Computed values

compound; space group; case; method; remark; result
Al2H2Sr; P-3m1; r2SCAN structure; HSE06 + Boltzmann transport with a constant mean free path; "not checked against measurements; its Fermi surface is small, so slight doping could change this greatly"; "transverse orbital magnetoresistance Δρ/ρ (averaged over three axes, with field times mean free path at 100 T nm) 3.9 %; transverse orbital magnetoresistance Δρ/ρ (averaged over three axes, with field times mean free path at 1000 T nm) 230 %; longitudinal orbital magnetoresistance Δρ/ρ (averaged over three axes, with field times mean free path at 100 T nm) 1.3 %; longitudinal orbital magnetoresistance Δρ/ρ (averaged over three axes, with field times mean free path at 1000 T nm) 31 %"
gaseous YCp2(NH2); -; -; PBE0-D3(BJ); -; "dipole moment 0.34 D; HOMO energy -6.39 eV; calculated HOMO-LUMO gap 5.27 eV; zero-point energy 503.7 kJ/mol; standard entropy at 298 K 456 J/(mol K); harmonic wavenumber of the strongest infrared band 790 cm-1"
process NO2(g) + e⁻ → NO(g) + O⁺(g) + 2e⁻; -; -; CCSD(T)//ωB97X-D3(BJ); not checked against measurements; thermochemical threshold energy at 0 K 16.52 eV
amorphous In-Ga-Zn oxide (In:Ga:Zn = 1:1:2); -; "Zn atom (neighbours O at 1.83, 1.85 and 1.99 Å; nearest metal Ga at 2.75 Å; 2.39 Å from the defect) at an O vacancy (charge +2; the missing O was bonded to 1 Ga and 2 Zn; nearest metals Zn at 2.4 Å, Zn at 2.5 Å, Ga at 3.0 Å, Zn at 3.6 Å and Zn at 3.6 Å)"; r²SCAN; "such values missed their lab check; a learned potential made the glass; the sign means little, as η is near 1"; "quadrupole coupling C_Q of ⁶⁷Zn 48.3 MHz; field-gradient asymmetry η 0.83"
parallel bilayer of WS2 on MoS2 sliding from AbA BcB to AbA CaC stacking; -; sites lettered from the bottom, anions in capitals, strained to a common lattice; optB86b-vdW; "not checked against measurements; sensitive to the choice of valence shells"; "interlayer binding energy (in AbA CaC stacking) 24.95 meV/Å²; sliding barrier (out of AbA CaC stacking) 15.44 meV per unit cell; sliding barrier per area (out of AbA CaC stacking) 1.780 meV/Å²; sliding barrier (out of AbA BcB stacking) 14.53 meV per unit cell; peak interlayer shear stress (out of AbA CaC stacking) 490 MPa"
isolated neutral Ni–Pb diatomic system; -; lowest electronic state found, positive if the Pb end is positive; scalar-relativistic r²SCAN; -; "dipole moment (0.8 Å apart) 0.98 D; dipole moment (0.9 Å apart) -0.86 D; dipole moment (1 Å apart) 1.70 D; dipole moment (1.1 Å apart) 0.18 D; dipole moment (1.2 Å apart) -0.43 D; dipole moment (1.3 Å apart) -0.30 D"
formation of HiPr-amd* and NH2* from iPr-amd* and NH3* on the Co(0001) facet; -; HiPr-amd: N,N'-diisopropylacetamidine, iPr-amd: N,N'-diisopropylacetamidinate; RPBE//rev-vdW-DF2; -; activation barrier from the separately adsorbed reactants 1.38 eV
gas-phase dissociative ionization e⁻ + In(OEt)3 → In(OEt)2 + OEt⁺ (rearranged) + 2 e⁻; -; -; B2GP-PLYP-D3(BJ)//ωB97X-D3(BJ); not checked against measurements; thermochemical threshold energy at 0 K 9.25 eV
*AlH2I → *AlH2 + *I over Mo(110); -; -; rev-vdW-DF2; this method missed its lab check; energy of the transition state relative to the gas-phase reactant -3.70 eV
otherwise clean Si(001)-2×1, with its top layer of Ge; -; reaction Cl* + H* → HCl(g) (recombinative desorption) at the two atoms of one dimer (Ge-Cl and Ge-H), 2.36 nm² cell; rev-vdW-DF2//r²SCAN+rVV10; r2SCAN+rVV10 missed its lab check on barriers; "activation barrier 1.44 eV; reverse barrier (from the adsorbed products) 0.06 eV; overall barrier (largest rise from any state to a later one, desorption included) 1.66 eV"
iodine transfer from adsorbed SiIN(CH3)2 to the Si-terminated (10-11) surface of hexagonal MoSi2 to form adsorbed SiN(CH3)2; -; -; RPBE//rev-vdW-DF2; "not checked against measurements; the surface itself rearranges"; reaction energy (each species adsorbed separately) -0.62 eV
dried amorphous SiO2 surface with strained, exposed Si and a free OH density of 1.4 nm⁻²; -; "C atom (bonded to H, N and C; one of 2 alike) of intact adsorbed pyridine, coverage 0.69 per nm²"; HSE06 ΔSCF on r²SCAN+rVV10 geometries; "not checked against measurements; one small patch, and a learned potential made the glass; the surface is metastable, as it has a lower form; less sure, as electrons probably drifted into a level that the hole pulls down"; core-level C 1s binding-energy shift (relative to C bonded to H, N and C in gaseous pyridine) 1.44 eV
NiSi; Pnma; randomly placed Si vacancies, 12.0 per 100 lattice sites, or 24% of the Si sites; GGA-PBEsol; "the lattice partly rebuilt itself on relaxing; a cell changed shape, which a film might not allow"; density of states at the Fermi level 0.38 states/(eV atom)
Sc-doped tetragonal (P42/nmc) HfO2 with Sc on 6.25% of cation sites and compensating vacancies on 1.56% of O sites; -; clamped to the polar phase's (111) plane at +3% biaxial strain, in its own lowest orientation, one quasi-random Hf30Sc2O63 cell; GGA-PBEsol; "the same calculation in r2SCAN+rVV10 missed its lab check; the tetragonal cell is distorted, and is tetragonal only on average"; "mean static permittivity (at fixed strain) 28.6; static permittivity normal to the film (at fixed strain, with its fourfold axis at about 55° to the film's normal) 22.7; lowest principal static permittivity (at fixed strain) 19.0; middle principal static permittivity (at fixed strain) 25.2; highest principal static permittivity (at fixed strain) 41.6"
gas-phase dissociative ionization e⁻ + S(OH)(OiPr) → S(OH)⁺ + OiPr + 2 e⁻; -; -; B2GP-PLYP-D3(BJ)//ωB97X-D3(BJ); not checked against measurements; thermochemical threshold energy at 0 K 12.12 eV
hydrogenated amorphous silicon nitride (SiN:H) with 20% H (modelled as Si44N62H26); -; reaction Si-N + CH3OH → Si-OCH3 + H-N of one molecule with one Si-N bond, lowest found in a search over such bonds; PBE0-D3(BJ) on r²SCAN+rVV10 geometries; "the same calculation in r2SCAN+rVV10 missed its lab check on reaction energies; the glass is a bond-switching model; includes a lasting rearrangement of the glass"; reaction energy (from the free gas and the empty glass, negative if favourable) -1.40 eV
hydroxylated alpha-Al2O3 (0001) carrying 15.3 × 10¹⁴ bridging OH/cm²; -; "band of the antisymmetric Mo-F stretch of F bonded to Mo (mixed with the bend of OH bonded to two Al; the higher in wavenumber of 2 such; one mode per cell) at the reacting site after the step O-H* + MoF6 → O-MoF5* + HF, 1.4 nm² cell"; rev-vdW-DF2; "not checked against measurements; the product may have lower forms; less sure, as it couples to atoms that were held"; infrared intensity (per cell, field normal to the surface) 31 km/mol
Bi2Tl; P6/mmm; r2SCAN structure; r²SCAN + spin-orbit coupling; "without dispersion, so weakly bound layers or chains may lie too far apart; the lattice has imaginary phonons at 295 K in one or more functionals"; "ballistic conductance per area (across the (0001) plane) 0.558 ×10¹⁵ S/m²; ballistic conductance per area (across the (10-10) plane) 0.499 ×10¹⁵ S/m²; ballistic conductance per area (across the (11-20) plane) 0.520 ×10¹⁵ S/m²; ballistic conductance per area (across the (10-11) plane) 0.626 ×10¹⁵ S/m²"
amorphous Si2N2O with 1.7 NH2, 3.4 OH and 3.4 NH per nm²; -; "band of the O-H stretch of hydrogen-bonded OH bonded to Si (the higher in wavenumber of 2 such; one mode per cell), 1.2 nm² cell"; GGA-PBEsol; "not checked against measurements; one small patch, and a learned potential made the glass"; infrared intensity (per cell, field normal to the surface) 4.2 km/mol
TS1 for Si–N bond cleavage in Si(OH)3–NH2 (silicon nitride cluster model) by OH⁻ in water; -; "3 further explicit waters, etchant at 1 mol/L, associative path; at this point: Si-O forms"; ωB97M-V/SMD//B3LYP-D4; -; "Si-N Wiberg bond order (bond to the leaving group) 0.74; intrinsic atomic orbital charge on the central Si 1.87 e; intrinsic atomic orbital charge on the leaving N -1.02 e; Si-O Wiberg bond order (forming bond) 0.17"
4H-CSi; P63mc; interstitial O atom complexed with a N atom occupying a C lattice site (O_i–N_C), 4H polytype, charge 0, spin 1/2, on the quasi-cubic site of C, about Cs symmetry, nucleus: C with 4 Si at 1.88 to 1.91 Å, 3.51 Å from the atom with the most spin, mean of 2 alike; HSE06; this charge is never the stable one; "principal ¹³C hyperfine value (smallest in size) 17.7 MHz; principal ¹³C hyperfine value (middle in size) 18.0 MHz; principal ¹³C hyperfine value (largest in size) 18.6 MHz; core-polarization part of the isotropic ¹³C hyperfine coupling 0.56 MHz"
wurtzite AlN with Be on 2.08% of the cation sites and O on 2.08% of the anion sites; -; stress-free, one quasi-random Al47BeN47O cell, single domain; HSE06; not checked against measurements; "piezoelectric constant e33 1.54 C/m²; piezoelectric constant e31 -0.57 C/m²; piezoelectric constant e15 -0.31 C/m²; piezoelectric constant e31,f of a clamped film -1.01 C/m²"
low-density amorphous InGaZnO4 (5.24 g/cm³); -; "O atom (bonded to 2 In and 1 Zn; 2.90 Å from the defect) at an O vacancy holding one H (charge -1; as H on metal; the missing O was bonded to 2 In and 2 Zn; nearest metals In at 1.7 Å, Zn at 1.8 Å, In at 2.1 Å, Zn at 2.3 Å and Ga at 3.4 Å)"; LAK on r²SCAN geometries; "such values missed their lab check; a learned potential made the glass; it may ionize in a larger cell; metals trap two of the electrons, and in HSE06 such forms are almost never as stable as charge +1"; quadrupole coupling C_Q of ¹⁷O 5.32 MHz
Hf0.5Zr0.5O2 (Pca2₁) doped with Ce at 6.25% of the cation sublattice; -; (001) film at -3% biaxial strain, one quasi-random Hf15Zr15Ce2O64 cell, uniform polarization reversal with the polar and spacer layers swapping roles; HSE06 on r²SCAN+rVV10 geometries; -; calculated band gap (at the transition state) 4.24 eV
ZrO2 with the monoclinic P21/c crystal structure; -; clamped to the polar phase's (101) plane at +1% biaxial strain, in its own lowest orientation; GGA-PBEsol; not checked against measurements; calculated band gap 3.91 eV
gaseous ZrCl2(OtBu)⁺; -; singlet, cation of: (tert-butoxo)dichlorozirconium; ωB97X-D3(BJ); -; "Hirshfeld charge on the Zr atom 1.06 e; Hirshfeld charge on each Cl atom -0.08 e; Hirshfeld charge on the tert-butoxo ligand 0.10 e"
hexagonal La2O3; P-3m1; Ta on La's site; DD-RSH-CAM; "spin-orbit coupling matters here, and is left out; less sure for a partly filled d or f shell; r2SCAN misplaces the host's 4f levels; a charge may not be stable; the host's gap may be too wide"; "transition level above valence band (-2/-3) 5.46 eV; transition level below conduction band (-2/-3) 0.82 eV; transition level above valence band (-3/-4) 5.57 eV; transition level below conduction band (-3/-4) 0.71 eV"
gas-phase electron-impact dissociative ionization Ir(PF3)2 + e⁻ → PF3⁺ + Ir(PF3) + 2e⁻; -; -; PBE0-D3(BJ)//ωB97X-D3(BJ); not checked against measurements; thermochemical threshold energy at 0 K 12.83 eV
single Mn adatom on a MoS2 monolayer; -; -; rev-vdW-DF2; "the same calculation in r2SCAN+rVV10 missed its lab check on barriers; assumes that the spin changes freely along the path; functionals disagree on its spin"; hopping diffusion barrier in the easiest direction 0.453 eV
amorphous In-Ga-O with In:Ga = 3:1; -; In atom (bonded to 6 O at 2.13 to 2.38 Å), defect-free, quenched sample 1; HSE06 on r²SCAN geometries; "such values missed their lab check, which had only other elements; a learned potential made the glass"; quadrupole coupling C_Q of ¹¹⁵In -240 MHz
amorphous ZrO2/amorphous Al2O3 heterostructure; -; "O atom (bonded to 3 Zr at 2.06 to 2.12 Å; 4.9 Å from the defect's centre; 4.0 Å into the amorphous ZrO2 from the interface) at an O vacancy (charge 0; 0.3 Å into the amorphous Al2O3 from the interface) in a stack"; HSE06 ΔSCF; "atoms' shifts narrowly missed their lab check; one small model of the interface"; core-level O 1s binding-energy shift (relative to the same atom without the defect) 0.03 eV
CoSi; P213; In atom occupying a Co lattice site (InCo); PBEsol + defect scattering theory; "not checked against measurements; only the initial slope, as a whole at.% may add far less; may not be converged with the cell's size"; residual resistivity in the dilute limit 1280 μΩ cm per at.%